Computed values

With r²SCAN, we obtain for MgCd2As2 in Ibca (temperature: 300) a κ_L along c at 300 K (r2SCAN-BTE) of 0.78 W m⁻¹ K⁻¹.
Calculations on LiYH4 in I41/a with r²SCAN yield a bulk modulus of 47 GPa.
With HSE06, on the structure from rev-vdW-DF2, we obtain for GeSe in Cmcm an ion-clamped dielectric constant from the HSE06 hybrid functional of 23.25.
Calculations on Cd2ZnAlSi2As5Se in P1 with HSEsol (remark: without LO-TO splitting) yield a highest phonon wavenumber at q = 0 (without LO–TO splitting) of 425 1/cm.
Calculations on HfTaCN in R-3m with r²SCAN yield a spectral bandwidth of optical hyperbolicity of 0.00 eV, a C* (CIE L*C*h) of 37, a CIE 1976 lightness (L*) of 89, a CIELAB red–green component of -5, a yellowness (b*) of 37 and a minimum principal-axis plasma energy ħω_p,min of 6.16 eV.
Calculations on Zr3C2Cl2 in P3m1 with r²SCAN yield a net spin moment of 0.00 μ_B/atom.
Calculations on Ba2AgBi in Fm-3m with r²SCAN yield a mass density of 6.58 g/cc, a formation energy ΔE_cp relative to the most competing phases of 52 meV/atom and a cohesive energy of the solid of 3.10 eV per atom.
With HSE06, without spin-orbit coupling, we obtain for 2H-SiC in P63mc (wavelength: 193, thickness: 1000, diameter: 30, bias: 2, gap: HSE06, bands: semilocal) a computed photodiode E_g of 3.16 eV.
Calculations on Sr3Ag8TiNb3O13 in P-1 (wavelength: 633, thickness: 10) with r²SCAN+rVV10 yield a minimum principal-axis plasma energy ħω_p,min of 0.02 eV, a middle principal plasma frequency normalised by the highest of 0.91, a spectral width of the transparent region above the lowest plasmon frequency of 0.76 eV, a reflectance (633 nm) of 48 %, a −Re(ε)/Im(ε) at a wavelength of 633 nm of 0.00 and a CIE 1976 lightness (L*) of 61.
Calculations on Zr4Mo4Ge3C5 in P-3m1 with r²SCAN with the coupling to phonons yield an electronic specific heat coefficient γ calculated with r2SCAN of 20.42 mJ/(mol K²).
With HSE, we obtain for Zn3BeS4 in I-42m a computed smallest valence-to-conduction band separation at the same k-point of 4.01 eV.
Calculations on SrGaC3 in P6/mmm (spin-orbit: if heavy) with r²SCAN yield a phonon-limited resistivity at 300 K along the most conductive direction (r2SCAN, with any spin-orbit correction) of 10.10 μΩ-cm, a maximum-to-minimum directional resistivity ratio from r2SCAN with any spin-orbit coupling correction of 7.82, a phonon-limited resistivity at 77 K from the Ziman formula (r2SCAN, including any spin-orbit correction) of 2.25 μΩ-cm, a relative increase in electron-phonon resistivity with temperature at 300 K in r²SCAN (spin-orbit correction included, if any) of 0.428 % per K, a Drude relaxation time at 300 K (r2SCAN, with any spin-orbit correction) of 23.4 fs and an unscreened free-carrier plasma energy (r2SCAN meta-GGA, any SOC correction included) of 3.83 eV.
Calculations on Sc3B4S in R-3m (spin-orbit: if heavy) with phonons alone in r²SCAN, at 300 K yield a phonon-limited electrical resistivity at 300 K of 19.79 μΩ-cm and an electronic mean free path ℓ at T = 300 K from r²SCAN, with any spin–orbit coupling correction included of 8.4 nm.
With r²SCAN, we obtain for Mg10N in P-3m1 a shear modulus of 26 GPa and an elastic modulus of 65 GPa.
Calculations on SnGe6Si in I-42m with r²SCAN yield a shear modulus of 51 GPa and an elastic modulus of 124 GPa.
With r²SCAN, we obtain for Sc6O5N in C2/m a volume per atom of 11.1 Å3/atom.
With GGA-PBEsol, we obtain for Na2Zn11Al6 in R-3m (wavelength: 633, thickness: 10) a volume-normalized absorption cross-section of a small spherical particle in water, averaged over λ = 400–700 nm of 6.2 μm² per μm³, a volume-normalized absorption cross-section of a small spherical particle in water, averaged over λ = 700–1350 nm of 1.7 μm² per μm³ and a mean interband contribution to Im ε between 800 and 2500 nm of 95.8.
With r²SCAN+rVV10, we obtain for InGeTe2 in R-3m an intraband plasma frequency for a-axis polarisation of 5.00 eV, a Drude plasma frequency for E ∥ b of 5.00 eV, an ω_p,c of 5.27 eV and a largest plasma energy ħω_p along any direction of 5.27 eV.
Calculations on ThNF in R-3m with r²SCAN yield a net spin moment of 0.00 μ_B/atom.
With r²SCAN+U, we obtain for CsCu2AsO4 in I-42d a computed smallest valence-to-conduction band separation at the same k-point of 2.57 eV.
With a fit to the RPA's screening (on r²SCAN's bands), we obtain for RhBO3 in Cmcm an inverse screening radius of 1.46 Å⁻¹.
With rev-vdW-DF2, we obtain for WSiP3 in R3m a ΔH_f of -0.12 eV per atom.
With r²SCAN+D4, we obtain for Hf5N4 in P-3m1 a shear modulus of 153 GPa and an elastic modulus of 380 GPa.
With HSE, we obtain for InGa2S3 in Pnnm a computed bandgap of 2.38 eV.
Calculations on lead fluorosilicate in P42/mcm with HSE yield a computed bandgap of 7.16 eV.
With GGA-PBEsol, we obtain for BiGaO3 in R3c a mass density of 9.01 g/cc and a formation energy ΔE_cp relative to the most competing phases of 26 meV/atom.
With HSE, we obtain for InGa3As4 in Pmn21 a computed bandgap of 1.02 eV. In the lab, In0.25Ga0.75As (alloy, F-43m) shows a band gap of 1.18 eV (film, strained on GaAs, optical measurement).
With vdW-DF3-opt2, we obtain for Na4Cu2GeSbS2 in I4/mmm a net spin moment of 0.00 μ_B/atom.
With r²SCAN, we obtain for Fe8OsAl6Si9 in P-1 a bulk modulus of 188 GPa.
Calculations on Ba2CaBi2 in Pnma (temperature: 300) with Boltzmann equation in PET-MAD, on a structure that the potential relaxed and DFT didn't yield a mean lattice thermal conductivity κ_L at 300 K (BTE, machine learning potential) of 0.49 W m⁻¹ K⁻¹, a largest principal value of the lattice thermal conductivity tensor at 300 K (machine learning interatomic potential, phonon BTE) of 0.62 W m⁻¹ K⁻¹, a smallest eigenvalue of κ_lat (ML potential, phonon BTE, T = 300 K) of 0.38 W m⁻¹ K⁻¹, a ratio of maximum to minimum directional lattice thermal conductivity at 300 K from the Boltzmann transport equation with a machine learning interatomic potential of 1.64, a MLIP-BTE average κ_lat at 300 K with no isotope scattering of 0.50 W m⁻¹ K⁻¹ and a MLIP-BTE average phonon linewidth normalized by frequency at 300 K of 3.10 %.
Calculations on MgHf3N in Cmcm with Eliashberg theory (on r²SCAN's linear response, with PBEsol's spin-orbit correction) yield a λ × mean-squared phonon energy from r2SCAN (SOC correction included, if any) of 237 meV² and an ω_log of 15.0 meV.
With r²SCAN+rVV10, we obtain for HgAsP in C2221 (temperature: 300) a κ_L along c at 300 K (r2SCAN-BTE) of 1.49 W m⁻¹ K⁻¹.